Computed values

Within HISS, an Y-on-Zr substitution in zircon-type ZrSiO₄ (net spin 2 μB at charge +1 and 1 μB at charge 0) is found to have a configuration-coordinate difference ΔQ between the q = +1 and q = 0 equilibrium geometries of 2.49 amu^½ Å and a largest shift in atomic position between the relaxed +1 and 0 charge states of 0.19 angstrom.
Within DFT-HSE06, a Ta–Zr defect pair (Ta_{Hf}–Zr_{Hf}) in baddeleyite-type hafnium dioxide (charge 0, spin 1/2, about C1 symmetry, nucleus: O with 1 Ta at 2.01 Å and 2 Hf at 2.08 to 2.13 Å, 2.01 Å from the atom with the most spin) is found to have an oxygen-17 hyperfine interaction tensor eigenvalue closest to zero of -1.43 MHz, an intermediate-magnitude principal value of the ¹⁷O hyperfine tensor of 6.20 MHz, a ¹⁷O principal hyperfine coupling constant (largest in magnitude) of 8.81 MHz and a core contribution to the ¹⁷O Fermi contact term of 0.04 MHz.
Within r2SCAN + T-matrix, H on N's site in wurtzite AlN (space group P63mc) (charge -2, H relaxed off the site, like an interstitial beside a vacancy) (remark: not checked against measurements; the defect's scattering is probably a little low; a charged defect's resonance can depend on the cell's size; its structure depends on the supercell's size) is found to have a lowest resonance frequency in phonon scattering from the phase shifts, including broad resonances of 4.6 THz.
vacancy-compensated Sr-doped Pca2₁ Hf₀.₅Zr₀.₅O₂, Sr on 6.25% of cation sites and vacancies on 3.12% of O sites ((001) film at -2% biaxial strain, one quasi-random Hf15Zr15Sr2O62 cell, uniform polarization reversal with the polar and spacer layers swapping roles) was studied in HSE06 on r2SCAN+rVV10 geometries, where its calculated band-gap energy (at the transition state) equals 5.21 eV.
A Cl–vacancy defect pair (Cl_{C}–V_{C}) in 4H-silicon carbide (4H polytype, charge +3, on the C site with 4 Si at 1.89 Å and the C site with 4 Si at 1.88 to 1.90 Å) was studied in DFT-r2SCAN (remark: such values missed their lab check), where its ΔEB(C 1s) relative to the perfect crystal (initial state, mean of 2 atoms 2.6 Å from the defect centre) equals 1.35 eV, its ΔEB(C 1s) relative to the perfect crystal (initial state, mean of 2 atoms 2.7 Å from the defect centre) equals 1.54 eV, its ΔEB(C 1s) relative to the perfect crystal (initial state, mean of 2 atoms 3.4 Å from the defect centre) equals 1.38 eV, its C 1s XPS binding energy shift from the pristine host (initial-state approximation, one atom 3.5 Å away from the defect center) equals 1.33 eV, its ΔEB(C 1s) relative to the perfect crystal (initial state, mean of 2 atoms 4.0 Å from the defect centre) equals 1.19 eV and its C 1s XPS binding energy shift from the pristine host (initial-state approximation, one atom 4.5 Å away from the defect center) equals 1.14 eV.
A Ge–C defect pair (Ge_{Si}–Cᵢ) in silicon-I (net spin 1 μB at charge +1 and 0 μB at charge 0) was studied in DFT-r2SCAN (remark: such values missed their lab check), where its full width at half maximum of the emission band at 0 K for electron capture at charge +1 equals 0.12 eV.
Within LAK on r2SCAN geometries, a Zn atom (bonded to 4 O; 3.13 Å from the defect) at interstitial H (charge +1; as a hydroxyl; nearest metals Zn at 2.4 Å, Zn at 2.6 Å, Zn at 3.1 Å, Ga at 3.1 Å and Zn at 3.1 Å) in amorphous oxide of Ga and Zn in the atomic ratio 1:5 (remark: such values missed their lab check; a learned potential made the glass) is found to have a ⁶⁷Zn NMR quadrupolar coupling parameter C_Q of 23.4 MHz.
A Zn atom (bonded to 4 O; 2.91 Å from the defect) at interstitial H (charge -1; as a hydroxyl; nearest metals Ga at 2.4 Å, In at 2.5 Å, Ga at 2.7 Å, Zn at 2.7 Å and In at 2.7 Å) in amorphous In-Ga-Zn-O (In:Ga:Zn = 2:1:1) was studied in HSE06 on r2SCAN geometries (remark: such values missed their lab check; a learned potential made the glass; metals trap two of the electrons, and in HSE06 such forms are almost never as stable as charge +1; includes a lasting rearrangement of the glass), where its ⁶⁷Zn NMR quadrupolar coupling parameter C_Q equals 11.3 MHz.
Si₂Cl₆(ad) → SiCl₂SiCl₃(ad) + Cl(ad) on Co/Si-terminated CoSi(100) precovered with 13.7 × 10¹⁴ Si atoms/cm² (1.17 nm² cell) was studied in harmonic transition-state theory on rev-vdW-DF2 (remark: this method missed its lab check on clean surfaces' barriers; may be too fast, as any rise to the separated fragments isn't counted), where its log10 of the forward rate constant in s⁻¹ at 200 °C equals 8.2, its log10 of the forward rate constant in s⁻¹ at 300 °C equals 8.9, its log10 of the forward rate constant in s⁻¹ at 400 °C equals 9.4 and its log10 of the reactive uptake coefficient per gas-surface collision at T = 300 °C equals -3.1.
Within r2SCAN-D4/SMD//B3LYP-D4 with no outer waters, the aqueous conversion of [Ca(C2H7O7P2)(H2O)5]⁺ (distorted pentagonal bipyramidal, singlet, ligand bound by 2 phosphoryl O, protonated at alcohol O and phosphoryl O ×3) to [Ca(C2H7O7P2)(H2O)4]⁺ (octahedral, singlet, ligand bound by 2 phosphoryl O, protonated at alcohol O and phosphoryl O ×3) (balanced by liquid water; ligand, in any protonation state: 1-hydroxyethane-1,1-diphosphonate) (remark: not checked against measurements) is found to have a standard Gibbs energy change (ΔG°, 25 °C) of 11.0 kJ mol⁻¹.
Within HSE06 at r2SCAN's lattice, a Mg–H defect pair (Mg_{Ti}–Hᵢ) in anatase (titania) (charge -1, C1 but nearly Cs symmetry, local vibrational mode: the 2nd highest of 2, a bend or wag of H across its bond to O) is found to have a harmonic wavenumber ν̃ of 997 cm-1.
Within DFT-r2SCAN, a F-on-O substitution in bixbyite yttrium(III) oxide (net spin 1 μB at charge 0 and 0 μB at charge -1, in a metastable form at charge 0) (remark: it has rearranged away from the named sites; the host also self-traps holes; such values missed their lab check) is found to have a free-to-bound emission linewidth at 0 K (hole capture in charge state -1) of 0.46 eV.
Within TASK on r2SCAN geometries, Ti-doped Zn₂SnO₄ (P₄₁₂₂), 6.25% Ti_Zn, 1.5×10²¹ cm⁻³ (periodic array of neutral dopants, site beside 6 O, at the undoped r2SCAN lattice, site symmetry 2, no spin-orbit coupling) (remark: not checked against measurements) is found to have a mean energy of the third-lowest majority-spin Ti d conduction-band level relative to the VBM of 4.48 eV, a bottom of the third-lowest majority-spin Ti d level in the conduction band (above the valence band edge) of 4.34 eV, a top of the third-lowest majority-spin Ti d level in the conduction band (above the valence band edge) of 4.74 eV, an occupancy of the third-lowest spin-majority Ti-derived d level within the CB of 1 % and a share on Ti of the third-lowest majority-spin Ti d level in the conduction band of 81 %.
Ca on Sn's site in rutile SnO2 (space group P42/mnm) (charge -1, spin 1/2, about Cs symmetry, nucleus: Sn with 6 O at 2.05 to 2.07 Å, 4.72 Å from the atom with the most spin, mean of 2 alike) was studied in DFT-HSE06 (remark: the isotropic part lacks core polarization), where its tin-119 hyperfine tensor eigenvalue with the smallest absolute value equals 14.0 MHz, its ¹¹⁹Sn HFC tensor principal value (second largest in magnitude) equals 16.9 MHz and its principal ¹¹⁹Sn hyperfine coupling constant of largest magnitude equals 17.0 MHz.
The V_N–Cl complex in WN (tungsten mononitride) (space group Pm3̄m) was studied in PBEsol on rescaled r2SCAN geometries (remark: not checked against measurements; the lowest interstitial has a host atom off its site, which may take a high barrier to reach; in the undisturbed crystal it would dissolve less, bind to vacancies much more strongly and perhaps move faster), where its common logarithm of the vacancy content per matrix atom that puts half of the Cl in Cl–vacancy complexes at 100 °C equals -43.4, its common logarithm of the vacancy content per matrix atom that puts half of the Cl in Cl–vacancy complexes at 400 °C equals -23.8 and its common logarithm of the vacancy content per matrix atom that puts half of the Cl in Cl–vacancy complexes at 800 °C equals -14.7.
Within ωB97X-D3(BJ), gaseous Ta(OH)I4 is found to have a dipole moment of 2.56 D.
a single Nb adatom on bare InP(110) was studied in r2SCAN+rVV10 (remark: this method missed its lab check on metal adatoms; the adatom is only metastable, as it can enter the surface; the adatom is metastable, as it's lower once it enters or rearranges the surface; it lies within the top layers, so is no ordinary adatom), where its adsorption energy referenced to the isolated gas-phase atom (negative if bound) equals -3.732 eV.
The reaction O-H* + BEt3 → O-BEt2* + C2H6 (first ligand exchange) on α-cristobalite SiO₂(101) slab with 4.9 single Si–OH groups per square nanometer of surface (1.63 nm² cell) was studied in r2SCAN+rVV10, where its ε_HOMO of the starting slab relative to the vacuum level equals -8.31 eV, its slab ε_LUMO referenced to the vacuum level (before reaction) equals -1.59 eV and its outward dipole moment of the cell at the transition state relative to the unreacted surface equals 0.21 e Å.
the reaction Al(Me-amd)* → Al* + Me-amd* on Al/Cu-terminated η2-CuAl(001) (axes b < c < a) (Me-amd: N,N'-dimethylacetamidinate) was studied in rev-vdW-DF2 (remark: this method missed its lab check; the barrier may be far too high, as the path may not begin at the reactant's lowest pose; DFT didn't follow the whole path), where its Ea from the adsorbed reactant equals 0.49 eV.
interstitially incorporated O close to where an amorphous HfO₂ film meets a single layer of MoS₂ (0.1 Å into the monolayer MoS2 from interface 2, bonded to 3 Hf at charge +2, bonded to 3 Hf at charge -2) was studied in HISS (remark: one site in one model; includes a wider rearrangement of the stack; the defect moves or rebonds away from this site; the same calculation in HSE06 missed its lab check), where its U_eff (q = +1) equals -1.18 eV.
Within DFT-r2SCAN, an O atom (bonded to 2 In and 1 Ga; 3.90 Å from the defect) at an O vacancy (charge +2; the missing O was bonded to 1 In and 2 Ga; nearest metals Ga at 2.1 Å, In at 2.3 Å, Ga at 2.4 Å, Ga at 3.0 Å and In at 3.5 Å) in amorphous oxide of In and Ga in the atomic ratio 1:1 (remark: such values missed their lab check; a learned potential made the glass) is found to have a nuclear quadrupole coupling constant C_Q of ¹⁷O of 5.11 MHz and an electric-field-gradient (EFG) asymmetry η of 0.66.
A Ga atom (with a share of the trapped electrons; neighbours O at 1.95, 1.97 and 1.98 Å; nearest metal Ga at 2.47 Å; 2.58 Å from the defect) at interstitial H (charge -1; as a hydroxyl; nearest metals Ga at 2.4 Å, Ga at 2.4 Å, Ga at 2.6 Å, Ga at 2.6 Å and Ga at 2.6 Å) in amorphous-phase Ga₂O₃ was studied in DFT-r2SCAN (remark: such values missed their lab check; a learned potential made the glass; metals trap two of the electrons; includes a lasting rearrangement of the glass), where its gallium-71 quadrupolar coupling C_Q equals -23.5 MHz and its electric-field-gradient (EFG) asymmetry η equals 0.44.
Within LAK on r2SCAN geometries, GaAs (space group F-43m) doped with Sn to 1.4×10²¹ cm⁻³ (6.25% substitution of As) (periodic array of neutral dopants, at the undoped r2SCAN lattice, no spin-orbit coupling) (remark: not checked against measurements) is found to have a mean position of the Sn p level within the valence band, referenced to Ev of -0.81 eV, a bottom of the Sn p level in the valence band (above the valence band edge) of -0.97 eV, a top of the Sn-p-derived valence-band states above the valence band maximum of -0.68 eV, a fractional occupation of the Sn p level in the VB of 100 % and a share on Sn of the Sn p level in the valence band of 28 %.
A surface In atom (bonded to 5 O, and to Cl of the adsorbate; 1.7 Å below the adsorbate-free surface's top heavy atom; one of 2 alike) beside reacted SiMe3Cl (split into C3H9Si (on O) and Cl (on In)) on surface-hydroxylated bixbyite-structured In₂O₃(111) bearing 3.4 bridge-bonded OH per nm² (coverage 0.56 per nm²) was studied in r2SCAN+rVV10 (remark: other products may be lower), where its shortest In–O bond equals 2.08 angstrom, its longest In–O bond length equals 2.26 angstrom and its In(surface)-Cl(adsorbate) bond distance equals 2.83 angstrom.
aqueous Ge-O scission with HF₂⁻ as the etching species (Ge(OGeH₃)₂(OH)-OGeH₃ cluster for GeO₂) (3 further explicit waters, etchant at 1 mol/L, associative path) was studied in r2SCAN-D4/SMD//B3LYP-D4 (remark: this method missed its lab check), where its Gibbs free energy of the reactant complex relative to the separated reactants at 25 °C equals 9.6 kJ mol⁻¹, its first transition-state free energy referenced to the reactants at infinite separation (germanium–fluorine bond formation, 25 °C) equals 32.6 kJ mol⁻¹, its ΔG of the first intermediate (adduct) vs. separated reactants at 25 °C equals 4.8 kJ mol⁻¹, its G(INT2, adduct) − G(separated reactants) at 25 °C equals 5.8 kJ mol⁻¹ and its Gibbs energy ΔG of the post-reactive complex relative to the reactants at infinite separation (25 °C) equals -10.9 kJ mol⁻¹.
the reaction of Ta(CH₃O)₅ with Si₂H₆ to form Ta(CH₃O)₄(SiH₃) and SiH₃OCH₃ in the gas phase was studied in transition-state theory with Eckart tunneling on ωB97M-V//ωB97X-D3(BJ) (remark: not checked against measurements), where its common logarithm of the limiting high-pressure reaction probability per collision at 100 °C equals -17.5, its common logarithm of the limiting high-pressure reaction probability per collision at 200 °C equals -15.2, its common logarithm of the limiting high-pressure reaction probability per collision at 300 °C equals -13.7 and its common logarithm of the limiting high-pressure reaction probability per collision at 400 °C equals -12.6.
Within ωB97X-D3(BJ), gaseous CrCp(OH)⁺ (quartet, cation of: (cyclopentadienyl)(hydroxo)chromium) is found to have an E_ZPE of 2.691 eV.
Within harmonic transition-state theory on r2SCAN+rVV10//rev-vdW-DF2, the reaction CH3* → CH2* + H* on Ir(211) precovered with 8.2 CH3 per nm² (1.09 nm² cell) (remark: the same calculation in rev-vdW-DF2 missed its lab check on clean surfaces' barriers; the barrier may be too high, as the path starts above the reactants' lowest state) is found to have a log10 of the forward rate constant in s⁻¹ at 200 °C of 9.0, a log10 of the forward rate constant in s⁻¹ at 300 °C of 9.7 and a log10 of the forward rate constant in s⁻¹ at 400 °C of 10.2.
Within LAK with a full core hole on r2SCAN geometries, an O atom (neighbours Ga at 1.82 Å (which has 4 O), Zn at 1.93 Å (4 O), In at 2.04 Å (5 O)) in amorphous In-Ga-Zn oxide (In:Ga:Zn = 1:1:2) (defect-free, quenched sample 5, 1 eV broadening, energy scale calibrated to ZnO's measured peak) (remark: not checked against measurements; a learned potential made the glass) is found to have an O K-edge absorption cross section at the 1st of 3 peaks of 0.80 Mb, an absolute height of the 2nd of 3 peaks in the oxygen K-edge absorption spectrum of 0.80 Mb and an O K-edge XANES intensity at the top of peak 3 of 3 (as a cross section) of 0.76 Mb.
the protonolysis reaction BCl(CH₃)₂(g) + HCl(g) → BCl₂CH₃(g) + CH₄(g) was studied in CCSD(T)//ωB97X-D3(BJ) (remark: the same calculation in ωB97M-V missed its lab check on activation energies), where its activation enthalpy at 298 K relative to the separated reactants on the singlet surface equals 110.0 kJ mol⁻¹.
Within DFT-HSE06, a Mn–Be defect pair (Mn_{Ga}–Beᵢ) in α-gallium(III) nitride (charge +2, spin 2, about Cs symmetry, nucleus: Ga with 4 N at 1.92 to 1.95 Å, 3.24 Å from the atom with the most spin, mean of 2 alike) (remark: the isotropic part lacks core polarization) is found to have a ⁶⁹Ga principal hyperfine coupling constant (smallest in magnitude) of 14.0 MHz, a gallium-69 hyperfine parameter along the principal axis of second-strongest coupling of 14.8 MHz and a ⁶⁹Ga A-tensor eigenvalue of largest magnitude of 17.7 MHz.
Within r2SCAN+rVV10, a neutral Te atom on Si's site in clean Si(001)-2×1 with −1.5% in-plane biaxial strain (2.29 nm² cell) (remark: this method missed its lab check; includes a rearrangement of the surface; may include the trapping of the dopant's carrier) is found to have an E(top layer) − E(layer 9) of -3.55 eV, a segregation energy from the ninth to the third atomic layer (under a dimer row), negative if favourable of -1.01 eV and an E(layer 4, under a dimer row) − E(layer 9) of -1.40 eV.